Simulation summary

crystal  space group  case  method  remark  result  measured
WMoSe$_2$Te$_2$  P$\bar{6}$m2  -  rev-vdW-DF2  -  incompressibility 46 GPa  -
MnReNi$_4$In$_2$  P4/mmm  -  SevenNet-l3i5 (machine-learned potential)  -  volume per atom 14.0 Å³/atom  -
KGdOSe  R3m  -  PBE  -  total magnetic moment per atom 1.75 μB per atom  -
Sn$_3$Ge$_5$  P$\bar{4}$3m  -  CHGNet 0.3.0 (machine-learned potential)  -  mixing enthalpy (reference states: Sn and Ge, both in space group Fd$\bar{3}$m) 10.34 meV/atom  -
InGa3TeSe3  P3m1  neutral Se vacancy (site 2 of 3), under -2.4% of biaxial strain in the (0001) plane (on the ordered crystal's own axes), 32-atom cell  PBE+D3(BJ)  -  average nearest-neighbor outward relaxation at the defect site -0.282 Å; maximum host-atom displacement 0.293 Å  -
Ta$_2$Nb$_2$C$_3$  R3m  -  PBEsol  -  formation enthalpy -0.62 eV atom⁻¹  -
TiGa$_3$O$_6$  R3  -  PBEsol  doubtful  electronic density of states near the Fermi level (within about 0.4 eV) 0.328 states/eV per atom; spin polarisation of the electronic states near the Fermi level 88.76 %  -
anatase-type SnO2  I41/amd  -  rigid-ion Morse (force field)  -  isotropic shear modulus μ (Hill approximation) 67.09 GPa; Hill Young's modulus E$_H$ 177.6 GPa; c$_{11}$ 385.2 GPa; c$_{12}$ 89.71 GPa; c$_{13}$ 104.8 GPa; c$_{33}$ 203.4 GPa  SnO2 (P42/mnm): Young's modulus = 263 GPa (298 K); SnO2 (rutile, P42/mnm): shear modulus = 101.8 GPa
Sn$_2$CGe  R3m  neutral vacant Ge site (VGe), 28-atom simulation cell, with respect to the elemental phases  RPBE  doubtful: it includes the strain energy of another functional's geometry  E$_f$ -0.99 eV  -
hexagonal gallium nitride(10$\bar{1}$0) slab  -  d$_{slab}$ = 11.0 Å  PBEsol  -  average nearest-neighbor distance 1.892 Å; film thickness (nucleus to nucleus) 9.147 Å; closest atom–atom distance 1.812 Å  -
LiAgS  I4/mmm  -  SevenNet-0 (machine-learned potential)  -  incompressibility 31 GPa  -
zinc-blende copper(I) chloride(110) slab  F$\bar{4}$3m  d$_{slab}$ = 5.7 Å  PET-MAD-S 1.6 (machine-learned potential)  -  E$_{surf}$ 0.02 J m-2  -
CdHgSSe  P3m1  (11-20) surface, 6.5 Å film  vdW-DF-cx  doubtful: it includes the strain energy of another functional's geometry  E$_{surf}$ 0.39 J m-2  -
alpha-quartz germanium dioxide(0001) slab  -  d$_{slab}$ = 9.6 Å  HSE06  -  electron affinity χ 4.48 eV  -
HfPd$_2$  -  (110) surface slab, thickness ≈ 10 Å, Au substituted for the outermost Pd  PBE  -  workfunction 4.49 eV  -
SrGaAl$_2$Si(11$\bar{2}$0) slab  P$\bar{3}$m1  d$_{slab}$ = 4.2 Å  r2SCAN  doubtful: it includes the strain energy of another functional's geometry  E$_{surf}$ 0.86 J m-2  -
BiSbSTe$_2$  R3m  two-dimensional (2D) nanosheet, 1 monolayer  optB86b-vdW  doubtful  electron affinity χ 4.12 eV  -
Al$_2$PAs(11$\bar{2}$0) slab  R3m  d$_{slab}$ = 9.9 Å  HSE06  -  electron affinity χ 4.47 eV  -
HfGeO4  I-4m2  (100) surface, 3.8 Å film  PBEsol  -  electron affinity χ 4.59 eV  -
hexagonal close-packed titanium  -  Zr substitutional (ZrTi), on 1 of 36 sublattice sites  optB88-vdW  doubtful: it includes the strain energy of another functional's geometry  substitutional energy 0.24 eV  -
chalcopyrite CuBS$_2$  -  I-for-S substitution (IS), on 1 of 16 sublattice sites  MACE-MPA-0+D3(BJ) (machine-learned potential)  -  substitutional energy 2.21 eV  -
Zn$_2$SSe  P3m1  P-for-Se substitution (PSe) (site 3 of 3), doped with 11.1% phosphorus  PBEsol  doubtful  calculated largest gap near E$_F$ 1.261 eV  -
Cs2SbCl6  I41/amd  -  PBEsol  -  calculated largest gap near E$_F$ 2.904 eV; calculated E$_{gap}$ (HOMO-LUMO) 0.000 eV  -
Si$_6$C$_5$Ge  Pmm2  -  WC  -  electronic density of states near the Fermi level (within about 0.4 eV) 0.079 states/eV per atom  -